First-principles data

At the r²SCAN level, Y<sub>10</sub>CP (R-3m, rhombohedral) (1/1 superlattice) shows a density of states within about 0.4 eV of the Fermi level of 1.205 states/eV per atom.
At the WC level, PdPtSe<sub>4</sub> (P2<sub>1</sub>/c, monoclinic) (1/1 superlattice) shows a density of states within about 0.4 eV of the Fermi level of 0.580 states/eV per atom.
At the OFR2 level, VCrW<sub>6</sub> (Pmmn, orthorhombic) (2/2 superlattice) shows a density of states within about 0.4 eV of the Fermi level of 0.506 states/eV per atom.
At the r²SCAN level, Co<sub>2</sub>AlSi<sub>2</sub> (P-3m1, trigonal) shows a density of states within about 0.4 eV of the Fermi level of 0.318 states/eV per atom.
At the SCAN level, platinum digermanide (PtGe<sub>2</sub>) (Fm-3m, cubic) shows a density of states within about 0.4 eV of the Fermi level of 0.387 states/eV per atom.
According to WC, BaSrMg2Co2Ga4 (P4/mmm) (1 + 1 superlattice) has a density of states within about 0.4 eV of the Fermi level of 0.559 states/eV per atom.
At the PBEsol level, La<sub>2</sub>NiCuAs<sub>2</sub> (P-6m2, hexagonal) shows a density of states within about 0.4 eV of the Fermi level of 0.652 states/eV per atom, a shear modulus (Hill average) of 49.51 GPa, a Young's modulus (Hill average) of 127.6 GPa, an elastic constant C11 of 183.4 GPa, an elastic constant C12 of 85.98 GPa and an elastic constant C13 of 60.94 GPa.
At the vdW-DF level, Mn2FeGa (P4/mmm) shows a density of states within about 0.4 eV of the Fermi level of 0.858 states/eV per atom, a spin polarisation near the Fermi level of 11.37 % and a largest spin moment on one atom of 1.938 μB.
According to PBEsol, Ca<sub>4</sub>CdSn<sub>2</sub> (R-3m, rhombohedral) has a density of states within about 0.4 eV of the Fermi level of 0.274 states/eV per atom.
At the r²SCAN+SOC level, YGe<sub>2</sub> (I4<sub>1</sub>/amd, tetragonal) shows a density of states within about 0.4 eV of the Fermi level of 0.340 states/eV per atom.
At the HSE06 level, MgHfZrPd (P4mm, tetragonal) shows a density of states within about 0.4 eV of the Fermi level of 0.436 states/eV per atom.
At the PBEsol level, cobalt monosilicide (CoSi) (Pnma, orthorhombic) shows a density of states within about 0.4 eV of the Fermi level of 0.551 states/eV per atom.
At the SOGGA level, Hf1 Sn1 Te4 (P3m1) (m/n superlattice, m = 2, n = 2) shows a density of states within about 0.4 eV of the Fermi level of 0.439 states/eV per atom.
According to HSE06, ordered Mo<sub>0.5</sub>W<sub>0.5</sub>Al<sub>5</sub> (P321, trigonal) (2/2 superlattice) has a density of states within about 0.4 eV of the Fermi level of 0.148 states/eV per atom, a shear modulus (Hill average) of 109.7 GPa, a Young's modulus (Hill average) of 258.7 GPa, a Poisson's ratio (Hill average) of 0.179, a longitudinal speed of sound in a polycrystal of 7.479 km/s and a transverse speed of sound in a polycrystal of 4.676 km/s.
At the HSEsol level, IrIn<sub>2</sub>Sn<sub>2</sub> (Aea2, orthorhombic) (1/1 superlattice) shows a density of states within about 0.4 eV of the Fermi level of 0.366 states/eV per atom.
At the LDA level, MnCoSi (Pnma, orthorhombic) shows a density of states within about 0.4 eV of the Fermi level of 0.660 states/eV per atom, a spin polarisation near the Fermi level of -26.18 % and a largest spin moment on one atom of 3.012 μB. In experiments on MnCoSi (Pnma), the ordered moment is 2.6 μB (TiNiSi type, for Mn).